According to r²SCAN, O-vacancy defect in an a-Ga-Zn-O film composition of Ga:Zn = 1:5 (atomic) (150-atom sample no. 3) (remark: a learned potential made the glass; not checked against measurements) has a long-range migration barrier from the deepest site (charge +2) of 1.61 eV.

At the r2SCAN+rVV10 level, the Se vacancy in free-standing puckered monolayer SnSe (remark: not checked against measurements) shows a formation energy when neutral (from solid Se) of 2.17 eV, a formation energy when neutral (Sn-rich) of 1.52 eV and a formation energy when neutral (Se-rich) of 2.17 eV.

According to r2SCAN ΔSCF on HSE06 geometries, an Al atom (bonded to 5 O at 1.76 to 1.90 Å; 4.4 Å from the defect's centre; 0.3 Å into the amorphous Al2O3 from the interface) at interstitial H (charge +1; 1.6 Å into the amorphous Al2O3 from the interface) in a stack of amorphous ZrO2 on amorphous Al2O3 (remark: atoms' shifts narrowly missed their lab check; one small model of the interface; the frozen core made Al's shifts 12% off in test molecules) has a core-level Al 2p binding-energy shift (relative to the mean line inside the amorphous Al2O3 without the defect) of -0.49 eV.

At the HSE06 level, a pair made of a C substitutional and interstitial F in diamond cubic Si (charge 0, spin 1/2, about Cs symmetry, nucleus: F with 2 Si at 1.75 to 1.83 Å, part of the defect, 1.83 Å from the atom with the most spin) (remark: this charge is never the stable one; probably depends on the cell's size; rough, as it's sensitive to the k-mesh; in a test radical the isotropic part was over 25% off the all-electron value) shows an isotropic ¹⁹F hyperfine coupling a of 193 MHz and an axial ¹⁹F hyperfine coupling b (A∥ = a + 2b) of 6.67 MHz.

According to LAK on r2SCAN geometries, an O atom (bonded to 1 Ga and 2 Zn; 3.35 Å from the defect) at interstitial H (charge -1; as a hydroxyl; nearest metals Ga at 2.5 Å, Zn at 2.5 Å, In at 2.6 Å, In at 2.6 Å and Zn at 3.3 Å) in melt-quenched amorphous InGaZnO<sub>4</sub> (quench rate 3 K/ps) (remark: such values missed their lab check; a learned potential made the glass; it may ionize in a larger cell; metals trap two of the electrons, and in HSE06 such forms are almost never as stable as charge +1) has a quadrupole coupling C_Q of ¹⁷O of 2.82 MHz.

According to r²SCAN, F trapped at a vacancy of Al in AuAl2 in Fm-3m (F next to 1 Al, including the vacancy's formation, F taken from HF with release of H2, removed Al referred to the pure element) (remark: not checked against measurements) has a solution energy (without zero-point energy) of 1.93 eV.

According to PBE0-D3(BJ)//ωB97X-D3(BJ), the gas-phase dissociative electron attachment e⁻ + Sn(SiH3)2 → Sn(SiH3)⁻ + SiH3 (remark: not checked against measurements) has a thermochemical threshold energy at 0 K of 0.61 eV.

According to r²SCAN, vacancy-compensated N-doped tetragonal ZrO<sub>2</sub> (P42/nmc), with N on 3.12% of anion sites and vacancies on 1.56% of O sites (clamped to the polar phase's (111) plane at +2% biaxial strain, in its own lowest orientation, Zr32O61N2 cell) (remark: the same calculation in r2SCAN+rVV10 missed its lab check; the tetragonal cell is distorted, and is tetragonal only on average; functionals disagree widely) has a mean static permittivity (at fixed strain) of 33.4, a static permittivity normal to the film (at fixed strain, with its fourfold axis at about 55° to the film's normal) of 29.1, a lowest principal static permittivity (at fixed strain) of 19.7, a middle principal static permittivity (at fixed strain) of 34.8 and a highest principal static permittivity (at fixed strain) of 45.7.

At the HISS level, Si-site Pd in zinc-blende SiGe in F-43m, No. 216 (an ordered alloy, net spin 1 μB at charge -1 and 0 μB at charge -2) (remark: the spin is unsure; such barriers missed their lab check, and real ones can be far lower) shows a classical capture barrier from the configuration-coordinate curves (electron capture at charge -1) of 0.00 eV, a Marcus capture barrier (electron capture at charge -1) of 0.00 eV and a Marcus capture barrier (hole capture at charge -2) of 2.01 eV.

According to LDA, wurtzite ZnO with Ca on 8.33% of the cation sites (stress-free, one quasi-random Zn44Ca4O48 cell, single domain) (remark: not checked against measurements) has a piezoelectric constant e33 of 1.47 C/m², a piezoelectric constant e31 of -0.67 C/m², a piezoelectric constant e15 of -0.50 C/m² and a piezoelectric constant e31,f of a clamped film of -1.56 C/m².

According to r2SCAN+rVV10, the band of the torsion of CH3 bonded to Ru and Si (2 modes per cell) at the reacting site before the step Cl* + SiMe3* → SiMe3Cl (earlier: SiMe3Cl dissociates at its bond to Cl) on bare Ru(0001) (1.0 nm² cell) (remark: such values missed their lab check in r2SCAN+rVV10) has a harmonic wavenumber (intensity-weighted mean) of 338 cm-1 and a harmonic wavenumber with D in place of H of 293 cm-1.

At the GGA-PBEsol level, Y,Ce-codoped polar orthorhombic (Pca2_1) Hf<sub>0.5</sub>Zr<sub>0.5</sub>O<sub>2</sub> with Y on 6.25% and Ce on 3.12% of the cation sites and compensating vacancies on 1.56% of the O sites (stress-free, one quasi-random Zr15Hf14Y2CeO63 cell, single domain, axis 1 the long one and 3 along the polarization as counted from fluorite) (remark: not checked against measurements) shows a piezoelectric constant d33 of -2.2 pm/V, a piezoelectric constant d31 of -1.2 pm/V, a piezoelectric constant d32 of -2.8 pm/V, a piezoelectric constant d15 of -1.6 pm/V, a piezoelectric constant d24 of 9.0 pm/V and a piezoelectric constant d33,f of a clamped film (along c) of -3.57 pm/V.

At the r2SCAN on HSE06 geometries level, a native B interstitial in c-BN (charge +2, spin 1/2, about C3v symmetry, nucleus: B with 4 N at 1.55 to 1.59 Å, 2.48 Å from the atom with the most spin) (remark: this charge is never the stable one; in a test radical the isotropic part was over 25% off the all-electron value) shows an isotropic ¹¹B hyperfine coupling a of 15.7 MHz and an axial ¹¹B hyperfine coupling b (A∥ = a + 2b) of 1.13 MHz.

At the r2SCAN+rVV10 level, the band of the O-H stretch of hydrogen-bonded OH2 bonded to Zr (3 modes per cell) on hydroxylated (-111) surface of monoclinic ZrO<sub>2</sub> with 2.3 terminal OH/nm², 2.3 bridging OH/nm² and 2.3 H<sub>2</sub>O/nm² (1.3 nm² cell) (remark: such values missed their lab check in r2SCAN+rVV10) shows a harmonic wavenumber (intensity-weighted mean) of 2912 cm-1 and a harmonic wavenumber with D in place of H of 2123 cm-1.

At the r2SCAN+rVV10 level, GaN with 41.7% cation-site Sc doping in the layered-hexagonal (h-BN-type) phase, layers held planar (clamped to the wurtzite phase's (0001) plane at +1% biaxial strain, one quasi-random Ga28Sc20N48 cell) (remark: not checked against measurements) shows an energy relative to the wurtzite film of 203.7 meV per formula unit.

According to a mean-field microkinetic model on optB88-vdW//rev-vdW-DF2 (worse than guessing on published processes), thermal ALD of Mo on Mo(110) from MoCl4, then Si2H6 (doses: 10 Pa for 2 s then 100 Pa for 10 s, with 5 s purges) (remark: this model missed its lab check; some by-products' volatility is assumed; self-limited growth, with solid MoSi2 favoured) has a net Mo growth per cycle (200 °C) of 3.0 atoms/nm².

At the r²SCAN level, an In atom (neighbours O at 2.02, 2.15, 2.23 and 2.45 Å; nearest metal In at 3.21 Å; 1.73 Å from the defect) with the most spin in its sphere at an O vacancy (charge +1; the missing O was bonded to 2 In, 1 Ga and 1 Zn; nearest metals In at 1.7 Å, In at 1.9 Å, Ga at 2.2 Å, Zn at 3.0 Å and Ga at 3.4 Å) in amorphous In-Ga-Zn-O (In:Ga:Zn = 3:1:2) (remark: not checked against measurements; a learned potential made the glass; it may ionize in a larger cell; this method's Ga and In couplings were 30 to 70% too small in two measured radicals; the isotropic part lacks core polarization; this form is never the stable one in HSE06) shows an isotropic ¹¹⁵In hyperfine coupling of 3058 MHz, a principal ¹¹⁵In hyperfine value (smallest in size) of 2987 MHz, a principal ¹¹⁵In hyperfine value (middle in size) of 2996 MHz and a principal ¹¹⁵In hyperfine value (largest in size) of 3191 MHz.

According to B3LYP-D4/C-PCM, the second transition state in the aqueous cleavage of the Si-N bond of Si(OH)3-NH2 (a cluster model of silicon nitride) by water (2 further explicit waters, in pure water, associative path; at this point: Si-N breaks) has a Si-N distance (bond to the leaving group) of 2.435 Å and a magnitude of the imaginary frequency of 177 cm-1.

According to ωB97M-V//ωB97X-D3(BJ), the gas-phase dissociative ionization e⁻ + Zr(CH2Ph)Cl3 → Zr(CH2Ph)Cl2⁺ (rearranged) + Cl + 2 e⁻ (remark: not checked against measurements) has a thermochemical threshold energy at 0 K of 10.63 eV.

At the ωB97M-V//ωB97X-D3(BJ) level, gaseous Ta(NMe2) (name: (dimethylamido)tantalum) (remark: not checked against measurements; a ground state's spin is unsure) shows an adiabatic ionization energy of 6.66 eV.

At the r2SCAN+rVV10//rev-vdW-DF2 level, *CH<sub>3</sub>CHCH → *CH<sub>3</sub>CCH + *H on Mo<sub>3</sub>Si(110) (Si-terminated) (remark: the same calculation in rev-vdW-DF2 missed its lab check) shows an activation barrier from the adsorbed reactant of 0.79 eV.

At the r2SCAN + Boltzmann transport level, D022 Al3Hf(112) with one adsorbed H atom per cell (116 Å² surface cell) (remark: this method missed its lab check on pure metals) shows a diffuseness 1 - p of electron scattering (share of drift momentum lost, 0 if specular) of 0.801, an added resistivity times thickness per surface of a thick film (averaged over current directions) of 21.23 μΩ cm nm, an added resistivity times thickness per surface of a thick film (current along [11-1]) of 24.80 μΩ cm nm, an added resistivity times thickness per surface of a thick film (current along [1-10]) of 17.63 μΩ cm nm, a diffuse-scattering cross-section per defect of 11.2 Å² and a rise in resistivity times thickness over the clean surface's, scaled to one defect per nm² of 2.96 μΩ cm nm.

According to unimolecular rate theory on ωB97M-V//PBE0-D3(BJ), gaseous Sc(Me-amd)3 (10 Pa in 100 Pa of N2, Me-amd: N,N'-dimethylacetamidinate) (remark: this method missed its lab check on main-group rates) has a log10 of an upper bound on the total one-step unimolecular decomposition rate in s⁻¹ (100 °C) of -20.7, a log10 of an upper bound on the total one-step unimolecular decomposition rate in s⁻¹ (200 °C) of -12.4, a log10 of an upper bound on the total one-step unimolecular decomposition rate in s⁻¹ (300 °C) of -7.0, a log10 of an upper bound on the total one-step unimolecular decomposition rate in s⁻¹ (400 °C) of -3.2 and a temperature at which an upper bound on the total one-step unimolecular decomposition rate reaches 0.01 s⁻¹ of 455 °C.

According to RPBE//rev-vdW-DF2, HCN adsorbed on Si-terminated ZrSi2(021) (axes c < a < b) (remark: the same calculation in rev-vdW-DF2 missed its lab check) has an adsorption energy (negative if bound) of -0.95 eV and a formation energy (against CH4(g), NH3(g) and H2(g)) of 2.25 eV.